G0W0 with spin-orbit coupling predicts that Mg3Se4Zn (P-43m, No. 215) has a theoretical E_gap of 3.88 eV.
HSE06+D3 gives Ag2SSe3SiZn (Cm, No. 8) a theoretical E_gap of 1.67 eV.
HSE06 gives CdKSb (P6_3/mmc, No. 194) a theoretical E_gap of 0.83 eV.
HSE06 gives Ca2N3Ta (C2/c, No. 15) a theoretical E_gap of 3.61 eV.
HSE06 gives diamond-cubic Ge a theoretical E_gap of 0.80 eV.
evGW0 predicts that AuInO2 (R-3m, No. 166) has a theoretical E_gap of 1.53 eV.
r2SCAN+rVV10 gives TbBiSe3 (Pnma) (remark: 4f levels left out) a theoretical E_gap of 1.62 eV.
r2SCANh gives MoO4Sc (P-1, No. 2) a theoretical E_gap of 1.76 eV.